{"formula": "reduced-density amorphous InGaZnO₄ (ρ = 5.24 g cm⁻³)", "case": "O atom (of a hydroxyl; neighbours Ga at 1.84 Å (which has 4 O), Zn at 2.00 Å (4 O); H at 0.982 Å; 0.98 Å from the defect) at interstitial H (charge +1; as a hydroxyl; nearest metals Ga at 2.3 Å, Zn at 2.6 Å, Zn at 2.8 Å, Ga at 3.3 Å and In at 3.5 Å)", "xc": "LAK with a full core hole on r2SCAN geometries", "remark": "such values missed their lab check; a learned potential made the glass", "O K-edge onset energy relative to that of the same atom in the defect-free cell [eV]": 2.00, "O K-edge NEXAFS centroid shift referenced to the same atom without the defect [eV]": 0.94}